First-principles data

formula  symmetry  system  functional  remark  formation energy with Fermi level in mid gap [eV]  most stable charge with Fermi level in mid gap [e]
zinc-blende AlAs  -  Sc-for-Al substitution (ScAl), with the pure elements as reservoirs  rev-vdW-DF2 with HSE06 band edges  not checked against measurements  -0.20  0.00
GaInZnO4  No. 160  Li-for-Ga substitution (LiGa), with the pure elements as reservoirs  r2SCAN with HSE06 band edges + a polaron self-interaction correction  not checked against measurements  3.32  -1